DFT results

DFT (PBEsol) gives the (110) surface of TiVRhGa (space group F-43m) (8.6 Å film) a workfunction of 4.51 eV.